Simulation summary

Within ωB97M(2) with measured sublimation enthalpies and rev-vdW-DF2's formation energy of the solid, the reaction 1/2 [NiCl2]2(g) + 3/2 SiH4(g) → NiSi(s) + 1/2 SiCl4(g) + 3 H2(g) (remark: the same calculation in ωB97M-V missed its lab check) is found to have a ΔHr at 298 K of -3.14 eV.
the reaction Ru(Me-amd)2(CO)2(g) + 1/2 Si2H6(g) → RuSi(s) + 2 CH3NCCH2(g) + 2 HCN(g) + 2 CO(g) + 9/2 H2(g) (Me-amd: N,N'-dimethylacetamidinate) was studied in ωB97M-V with measured sublimation enthalpies and rev-vdW-DF2's formation energy of the solid (remark: this method missed its lab check), where its ΔHr at 298 K equals 5.37 eV.
the reaction Rh(MeCp)(chd)(g) → Rh(s) + chd(g) + cyclo[C(CH2)CHCHCHCH](g) + 1/2 H2(g) (chd: 1,3-cyclohexadiene) was studied in ωB97M-V with measured sublimation enthalpies (remark: this method missed its lab check), where its ΔHr at 298 K equals 0.86 eV.
Within ωB97M(2) with measured sublimation enthalpies, the reaction Ir(C2H4)2Cp(g) + 5/4 (CH3)3CNH2(g) → Ir(s) + 51/8 C2H4(g) + 5/4 HCN(g) (remark: the same calculation in ωB97M-V missed its lab check) is found to have a ΔHr at 298 K of 5.36 eV.
Within ωB97M-V with measured sublimation enthalpies and rev-vdW-DF2's formation energy of the solid, the reaction Ti(CH3CH(CH3)O)4(g) + 3 SiH3Cl(g) → TiSi2(s) + SiHCl3(g) + 4 CH3C(CH3)O(g) + 6 H2(g) (remark: this method missed its lab check) is found to have a ΔHr at 298 K of 3.86 eV.
the reaction 2 Ni(iPr-dad)2(g) + SiHCl3(g) → Ni2Si(s) + 4 CH3CHCH2(g) + 4 CH3CN(g) + 4 C2H4(g) + 4 HCN(g) + 3 H2(g) + 3 HCl(g) (iPr-dad: 1,4-diisopropyl-1,4-diazabutadiene) was studied in ωB97M-V with measured sublimation enthalpies and rev-vdW-DF2's formation energy of the solid (remark: this method missed its lab check), where its ΔHr at 298 K equals 12.11 eV.
the conversion of RuF5(g) + 5/6 (CH3)3CNH2(g) to Ru(s) + 5/6 CH3CCH(g) + 5/6 HCN(g) + 5 HF(g) was studied in ωB97M(2) with measured sublimation enthalpies (remark: the same calculation in ωB97M-V missed its lab check), where its ΔHr at 298 K equals -1.62 eV.
the reaction Mo((CH3)3CN)2Cl2(g) + 1/2 CH3OH(g) → Mo(s) + 2 CH3C(CH3)NH(g) + C2H4(g) + 1/2 CO(g) + 2 HCl(g) was studied in CCSD(T) with measured sublimation enthalpies, where its ΔHr at 298 K equals 2.76 eV.
the reaction TaBr5(g) + 9/2 SiH4(g) → TaSi2(s) + 5/2 SiBr2(g) + 9 H2(g) was studied in ωB97M-V with measured sublimation enthalpies and rev-vdW-DF2's formation energy of the solid (remark: this method missed its lab check), where its ΔHr at 298 K equals 1.09 eV.
the reaction Pt(acac)2(g) + 1/2 Si2H6(g) → PtSi(s) + 2 CH3C(O)CHCCH2(g) + 1/2 H2(g) + 2 H2O(g) (acac: acetylacetonate) was studied in ωB97M-V with measured sublimation enthalpies and rev-vdW-DF2's formation energy of the solid (remark: this method missed its lab check), where its ΔHr at 298 K equals -0.06 eV.
the reaction MoH2Cp2(g) + 3 SiH2I2(g) → MoSi2(s) + SiI2(g) + 5 C2H2(g) + 4 H2(g) + 4 I(g) was studied in ωB97M-V with measured sublimation enthalpies and rev-vdW-DF2's formation energy of the solid (remark: this method missed its lab check), where its ΔHr at 298 K equals 15.56 eV.
Within ωB97M-V with measured sublimation enthalpies and rev-vdW-DF2's formation energy of the solid, the reaction Ru(chd)(CO)3(g) + 2 [Al(CH3)2Cl]2(g) → RuAl2(s) + 2 Al(CH3)Cl2(g) + chd(g) + 3 CO(g) + 6 CH3(g) (chd: 1,3-cyclohexadiene) (remark: this method missed its lab check) is found to have a ΔHr at 298 K of 12.90 eV.
the net reaction RhH(PF3)4(g) + AlH(CH3)2(g) = RhAl(s) + 4PF3(g) + 2CH4(g) was studied in ωB97M-V with measured sublimation enthalpies and rev-vdW-DF2's formation energy of the solid (remark: this method missed its lab check), where its ΔHr at 298 K equals -2.16 eV.
Within ωB97M-V with measured sublimation enthalpies and rev-vdW-DF2's formation energy of the solid, the reaction 3 Mo(C6H6)2(g) + 1/3 Si3H8(g) → Mo3Si(s) + 6 C6H6(g) + 4/3 H2(g) (remark: this method missed its lab check) is found to have a ΔHr at 298 K of -7.99 eV.
the reaction IrF6(g) + 4 Al(CH3)3(g) → IrAl(s) + 3 Al(CH3)F2(g) + 9 CH3(g) was studied in ωB97M(2) with measured sublimation enthalpies and rev-vdW-DF2's formation energy of the solid (remark: the same calculation in ωB97M-V missed its lab check), where its ΔHr at 298 K equals -1.37 eV.
Within ωB97M-V with measured sublimation enthalpies and rev-vdW-DF2's formation energy of the solid, the reaction Co(CH2CHCH2)(CO)3(g) + 2 SiH4(g) → CoSi2(s) + CH3CHCH2(g) + 3 CO(g) + 7/2 H2(g) (remark: this method missed its lab check) is found to have a ΔHr at 298 K of -2.15 eV.
Within ωB97M-V with measured sublimation enthalpies and rev-vdW-DF2's formation energy of the solid, the reaction WOF4(g) + 5/2 Si2H6(g) → WSi2(s) + 2 SiF2(g) + SiO(g) + 15/2 H2(g) (remark: this method missed its lab check) is found to have a ΔHr at 298 K of -1.64 eV.
the reaction 2 Ta(CH3O)5(g) + 11 [Al(CH3)2Cl]2(g) → Ta2Al(s) + 10 Al(CH3O)(CH3)2(g) + 11 Al(CH3)Cl2(g) + 13 CH3(g) was studied in ωB97M-V with measured sublimation enthalpies and rev-vdW-DF2's formation energy of the solid (remark: this method missed its lab check), where its ΔHr at 298 K equals 36.86 eV.
Within CCSD(T) with measured sublimation enthalpies and rev-vdW-DF2's formation energy of the solid, the reaction 31 Ni(tmeda)Cl2(g) + 12 SiCl4(g) + 55 H2(g) → Ni31Si12(s) + 31 tmeda(g) + 110 HCl(g) (tmeda: tetramethylethylenediamine) is found to have a ΔHr at 298 K of 59.40 eV.
the reaction Ru(C6H6)(chd)(g) + AlCl3(g) + 1/2 H2(g) → RuAl(s) + 2 C6H6(g) + 3 HCl(g) (chd: 1,3-cyclohexadiene) was studied in ωB97M-V with measured sublimation enthalpies and rev-vdW-DF2's formation energy of the solid (remark: this method missed its lab check), where its ΔHr at 298 K equals 0.47 eV.
Within ωB97M(2) with measured sublimation enthalpies and rev-vdW-DF2's formation energy of the solid, the reaction 2 Ni(acac)2(g) + 8 Al(CH3)2Cl(g) → Ni2Al3(s) + 4 Al(acac)Cl2(g) + Al(CH3)3(g) + 13 CH3(g) (acac: acetylacetonate) (remark: the same calculation in ωB97M-V missed its lab check) is found to have a ΔHr at 298 K of 11.87 eV.
Within ωB97M(2) with measured sublimation enthalpies and rev-vdW-DF2's formation energy of the solid, the reaction Ni(iPr-dad)2(g) + 2 SiH4(g) → NiSi2(s) + 4 CH3C(CH2)NH2(g) + 2 C2H4(g) + 2 H2(g) (iPr-dad: 1,4-diisopropyl-1,4-diazabutadiene) (remark: the same calculation in ωB97M-V missed its lab check) is found to have a ΔHr at 298 K of 0.37 eV.
Within ωB97M(2) with measured sublimation enthalpies and rev-vdW-DF2's formation energy of the solid, the reaction 3/2 [Al(N(CH3)2)3]2(g) + Ni(CH2CHCH2)2(g) + 5/2 H2(g) → NiAl(s) + 2 Al(CH2CHCH2)(N(CH3)2)2(g) + 5 HN(CH3)2(g) (remark: the same calculation in ωB97M-V missed its lab check) is found to have a ΔHr at 298 K of 3.87 eV.
the reaction Ti(CH3)2Cp2(g) + 7 AlH3(N(CH3)3)(g) → Al3Ti(s) + 2 AlCp(g) + 2 AlH2(CH3)(g) + 7 N(CH3)3(g) + 17/2 H2(g) was studied in ωB97M(2) with measured sublimation enthalpies and rev-vdW-DF2's formation energy of the solid (remark: the same calculation in ωB97M-V missed its lab check), where its ΔHr at 298 K equals 4.19 eV.